[DFT (PBE)] cubic Sr4Te3Se in #221: energy of formation = -1.8 eV per atom
[r²SCAN+D3(BJ)-ATM] monoclinic Te11Se in #5: energy of formation = 0.0 eV per atom
[DFT (PBEsol)] tetragonal LaSbTe in #129 (remark: doubtful: it includes the strain energy of another functional's geometry): energy of formation = -1.3 eV per atom
[DFT (PBEsol)] GaAlPSb in R3m: energy of formation = -0.1 eV per atom
[DFT (PBE)] tetragonal Co8FeSe4S4 in #139 (remark: doubtful: it includes the strain energy of another functional's geometry): energy of formation = -0.3 eV per atom
[DFT (PBEsol)] tetragonal Sn3Si2Ge in #119: energy of formation = 0.1 eV per atom
[DFT (PBEsol)] monoclinic ZnMgO2 in #8: energy of formation = -2.1 eV per atom
[WC] orthorhombic VNbB4 in #71 (remark: doubtful: it includes the strain energy of another functional's geometry): energy of formation = -0.8 eV per atom
[PET-MAD-S 1.6 (machine-learned potential)] tetragonal Zn2CdS2Se in #119: energy of formation = -0.9 eV per atom
[SevenNet-l3i5+D3(BJ) (machine-learned potential)] LiOH in P4/nmm: energy of formation = -1.6 eV per atom [observed: formation enthalpy -484.93 kJ/mol (298.15 K)]
[DFT (r2SCAN)] orthorhombic Al2Ga3Sb5 in #44: energy of formation = -0.2 eV per atom
[r²SCAN+D3(BJ)] W4SSe7 in Cm: energy of formation = -0.7 eV per atom
[r²SCAN+rVV10] ZrSnS4 in P2/m (remark: doubtful: it includes the strain energy of another functional's geometry): energy of formation = -1.2 eV per atom
[MACE-MPA-0 (machine-learned potential)] Ti2TaNbO8 in Immm: energy of formation = -3.0 eV per atom
[r²SCAN+D4] tetragonal In4La3I in #140 (remark: doubtful: it includes the strain energy of another functional's geometry): energy of formation = -0.9 eV per atom
[vdW-DF-cx] rhombohedral Zn2CdMgS4 in #160 (remark: doubtful: it includes the strain energy of another functional's geometry): energy of formation = -1.0 eV per atom
[MS2] Al2In2Sb3N in Cmm2 (remark: doubtful: it includes the strain energy of another functional's geometry): energy of formation = 0.0 eV per atom
[PET-OMat-S (machine-learned potential)] C1b PtMnSb: energy of formation = -0.4 eV per atom
[MACE-MPA-0 (machine-learned potential)] InSbTe3, nanosheet: energy of formation = -0.2 eV per atom
[PET-OMat-S+D3(BJ) (machine-learned potential)] Ga3AlS6 in R3: energy of formation = -0.8 eV per atom
[optB88-vdW] monoclinic ReWSe4 in #8, nanosheet, 1L (remark: doubtful: it includes the strain energy of another functional's geometry): energy of formation = -0.2 eV per atom
[r²SCAN+rVV10] tetragonal TaSiAs in #129 (remark: doubtful: it includes the strain energy of another functional's geometry): energy of formation = -0.6 eV per atom
[SevenNet-0 (machine-learned potential)] tetragonal gallium niobate (GaNbO4) in #119: energy of formation = -2.2 eV per atom
[revTPSS] monoclinic indium(III) oxide (In2O3) in #11 (remark: doubtful: it includes the strain energy of another functional's geometry): energy of formation = -1.5 eV per atom [observed: In2O3 (Ia-3): formation enthalpy -930.9 kJ/mol (298 K)]